Calculated properties

Compound & Space group & Functional & States at the Fermi level [per eV per atom] \\
\hline
Fe2MnSb & Fm-3m & r2SCAN meta-GGA & 0.67 \\
orthorhombic NiPt$_3$Y$_4$ & Pmm2 & r2SCAN meta-GGA & 0.70 \\
orthorhombic BaGe$_6$Ir$_4$ & Fmm2 & r2SCAN meta-GGA & 0.15 \\
orthorhombic AlLaNi$_4$ & Cmmm & r2SCAN meta-GGA & 0.37 \\